compound & case & method & remark & in-plane infrared intensity I$_x$ + I$_y$ per cell [km/mol] \\
\hline
α-cristobalite SiO2(101) with 4.9 single silanols per nm² & band of the Si-O stretch of O bonded to Hf and Si (mixed with the Hf-O stretch of O bonded to Hf and Si; one mode per cell) at the reacting site after the step O-HfBr3* + H2S → O-HfBr2(SH)* + HBr (earlier: HfBr4 binds at O-H and loses Br as HBr), 1.6 nm² cell & PBEsol & not checked against measurements; the product may have lower forms; rough, from few k-points & 170 \\